Calculated properties

GaAlSe3 (space group Cm)
functional: rev-vdW-DF2
remark: doubtful: it includes the strain energy of another functional's geometry
energy of formation: -0.63 eV/atom

fcc cobalt
functional: DFT-PBEsol
lattice constant a: 3.469 Å
density: 9.380 g/cm³
mean distance to the nearest neighbour: 2.453 Å
shortest distance between two atoms: 2.453 Å
measured: a = 3.55 Å (β, fcc), density = 8.8 g/cm³ (fcc, 298 K)